Pa2Am4O11 in C2 by DFT-r2SCAN -> local magnetic moment on Pa 0.10 Bohr magnetons
monoclinic ZnFeAs₂O₇ in P2₁/c by r2SCAN+U -> convex hull distance ΔE_hull 19 meV per atom, calculated density 4.70 g/cc
rhombohedral Mg₂Rh₃Sn₂ in R-3m by DFT-r2SCAN -> average QTAIM atomic volume of Mg 6.5 Å³, average QTAIM atomic volume of Rh 23.7 Å³, average QTAIM atomic volume of Sn 19.6 Å³
rhombohedral ScCuAu₄Al₂ in R-3m by DFT-r2SCAN -> Sc 3d PDOS at EF (states/eV/Sc atom) 0.94, Cu 3d PDOS at EF (states/eV/Cu atom) 0.12, Au 5d PDOS at EF (states/eV/Au atom) 0.089, Al 3p PDOS at EF (states/eV/Al atom) 0.39
cubic Co₂CrIn in Fm-3m by DFT-r2SCAN (remark: metallic, and in good metals electrons carry most of the heat) -> B/G 1.86, P-wave velocity VP 5.06 km/s, transverse elastic wave velocity vt 2.83 km/s, Debye sound velocity vD 3.15 km/s, Debye temp. 392 K, κ_min 1.0 W/(m K)
rhombohedral Pd₆Cu₃Ag₂ in R-3m by DFT-r2SCAN -> interband imaginary permittivity ε″ at 0.5 eV 45, interband imaginary permittivity ε″ at 0.75 eV 37, interband imaginary permittivity ε″ at 1 eV 31, interband imaginary permittivity ε″ at 1.25 eV 25, interband imaginary permittivity ε″ at 1.5 eV 21, interband imaginary permittivity ε″ at 2 eV 16
AgPdF6 in P-1 by DFT-r2SCAN -> stiffness coefficient c11 56.4 GPa, stiffness coefficient c12 16.8 GPa, stiffness coefficient c13 32.4 GPa, stiffness coefficient c22 50.0 GPa, stiffness coefficient c23 31.7 GPa, stiffness coefficient c33 70.2 GPa
hexagonal Hf₄ZnInN₂ in P-6m2 by DFT-r2SCAN -> computed band gap Eg 0.00 eV
trigonal MgTiPd₂Al₂ in P-3m1 by DFT-r2SCAN -> plasma frequency ωp 3.90 eV, Fermi-surface rms average of vF 3.98 ×10⁵ m/s, ρλ 14.0 ×10⁻¹⁶ Ω m², lowest free-carrier plasma energy 3.54 eV, Drude plasma energy (maximum over directions) 4.53 eV, ρλ along the most favorable axis 11.0 ×10⁻¹⁶ Ω m²
Li3PaU2S6 in C2/m by DFT-r2SCAN -> density of states at the Fermi energy 0.25 per eV per atom
AuInZrTe3 in P21/m by r2SCAN+rVV10 -> principal EFG component Vzz at the In site 4.57 ×10²¹ V/m², EFG asymmetry (In) 0.46, magnitude of the In quadrupole coupling constant 85.3 MHz, highest-frequency In NQR line 14.0 MHz, principal EFG component Vzz at the Zr site -3.77 ×10²¹ V/m², EFG asymmetry (Zr) 0.19
Zr2AlGe3 in Amm2 by DFT-r2SCAN -> stiffness coefficient c44 88.2 GPa, stiffness coefficient c55 78.9 GPa, stiffness coefficient c66 122 GPa